Calculated properties

Calculations on ZnAu2Ba2 (space group C2/m) (biaxially strained by +1.6% in the (001) plane, cell otherwise fixed) with DFT-r2SCAN yield a density of states N(E) averaged over approximately E_F ± 0.2 eV of 0.671 states/eV per atom and a direction-averaged in-plane stress σ_ip (positive for tension) of 1.173 GPa.

With DFT-r2SCAN, we obtain for InZr5 (space group Cmmm) (cell parameters taken from Ti5In) a density of states N(E) averaged over approximately E_F ± 0.2 eV of 0.867 states/eV per atom.

With DFT-r2SCAN, we obtain for TaNbMn2Ni4 (space group P4/mmm) (+0.5% uniaxial strain along [001]) a density of states N(E) averaged over approximately E_F ± 0.2 eV of 0.645 states/eV per atom, a spin polarization near the Fermi level of -53.03 %, a maximum spin magnetic moment on a single atom of 3.033 μB, a strain-induced change in total energy of 0.190 meV/atom and a tension-positive uniaxial stress of 1.054 GPa.

With optB88-vdW, we obtain for PtCo4Fe (space group P6/mmm) (shear strain of +4.5% between the [0001] and [11-20] directions) a density of states N(E) averaged over approximately E_F ± 0.2 eV of 0.846 states/eV per atom, a spin polarization near the Fermi level of -67.30 % and a maximum spin magnetic moment on a single atom of 2.654 μB.

With DFT-PBEsol, we obtain for MoNb3As6 (space group Cm) (at 12 gigapascals) a density of states N(E) averaged over approximately E_F ± 0.2 eV of 0.303 states/eV per atom.

Calculations on Ni3Pd3Pt2 (space group Pmmm) (cell parameters taken from Fe2Pd3Ni3) with GAM yield a density of states N(E) averaged over approximately E_F ± 0.2 eV of 1.544 states/eV per atom, a spin polarization near the Fermi level of -72.72 % and a maximum spin magnetic moment on a single atom of 0.894 μB.

With AM05, we obtain for Al3InN3P (space group Cm) a density of states N(E) averaged over approximately E_F ± 0.2 eV of 0.105 states/eV per atom.

With r²SCAN+rVV10, we obtain for NbMn2Ga (space group Fm-3m) a density of states N(E) averaged over approximately E_F ± 0.2 eV of 0.605 states/eV per atom, a ⟨v_F⟩ of 4.025 10⁵ m/s, a spin polarization near the Fermi level of 1.87 % and a maximum spin magnetic moment on a single atom of 3.424 μB.